DFT results

AgAuSnS$_2$Te (Cc) was studied in DFT (PBEsol) (remark: doubtful: the cell and its end members may not have kept one structure), where its ΔE$_{mix}$ vs. Cmc21 Ag$_2$SnS$_2$Te and Cmc21 Au$_2$SnS$_2$Te equals -7.242 meV per atom.